DFT results

Calculations on a surface W atom (bonded to O and 10 W, and to O of the adsorbate; 1.2 Å below the adsorbate-free surface's top heavy atom) beside the adsorbed product of the step MeOH → OMe* + H* (MeOH dissociates at a bond to H) on W(110), with half a layer of O in threefold hollows (2×1) (coverage 0.88 per nm²) with PBEsol ΔSCF on r²SCAN+rVV10 geometries (remark: its lab check passed, but had no case like this; the product may have lower forms) yield a W 4f7/2 BE (vs. EF, one-point calibration to experiment) of 31.70 eV and a ΔEB(W 4f7/2) relative to the substrate line of 0.31 eV.